Computed values

AgSr<sub>2</sub>, (101)-oriented film, slab thickness of about 10 Å by optB88-vdW => density of states within about 0.2 eV of the Fermi energy 0.828 states/eV per atom
tetragonal ZrHf<sub>4</sub>C<sub>2</sub>N<sub>3</sub> in I4mm, (110) surface plane, film thickness 9.1 Å by GGA-PBEsol => density of states within about 0.2 eV of the Fermi energy 0.217 states/eV per atom
hexagonal ZnAgHf in P-6m2 by GGA-PBEsol => density of states within about 0.2 eV of the Fermi energy 0.552 states/eV per atom, mean Fermi velocity ⟨v<sub>F</sub>⟩ 5.088 10⁵ m/s
orthorhombic IrLaCa<sub>2</sub> in Pnma, (001) surface plane, film thickness 9.8 Å by SCAN+rVV10 => density of states within about 0.2 eV of the Fermi energy 0.723 states/eV per atom
orthorhombic NiPdCo<sub>3</sub> in Cmcm, (001) surface plane, film thickness 8.1 Å by r²SCAN => density of states within about 0.2 eV of the Fermi energy 0.840 states/eV per atom, spin polarisation in the vicinity of the Fermi level -66.07 %, maximum atom-resolved spin moment 2.134 μ_B
YPd2Au8, (100) film, about 7 Å thick (on the ordered crystal's own axes) by r²SCAN (remark: doubtful) => density of states within about 0.2 eV of the Fermi energy 0.394 states/eV per atom
trigonal Au<sub>2</sub>Pd<sub>2</sub>Mo in P-3m1, (10-10) surface plane, film thickness 9.7 Å by DFT-LDA => density of states within about 0.2 eV of the Fermi energy 0.676 states/eV per atom
trigonal CuNiCo<sub>2</sub> in P3m1 by r²SCAN => density of states within about 0.2 eV of the Fermi energy 0.632 states/eV per atom, mean Fermi velocity ⟨v<sub>F</sub>⟩ 4.427 10⁵ m/s, spin polarisation in the vicinity of the Fermi level -55.20 %, maximum atom-resolved spin moment 1.887 μ_B